Formula	Symmetry	Method	Remark	Result
CuAu-ordered InGaP2	P-4m2	PBEsol	-	bulk modulus B 76 GPa
YTlTe2	R-3m	LDA	doubtful: the gap is so narrow that the bands may be crossed or inverted	computed smallest direct gap 0.951 eV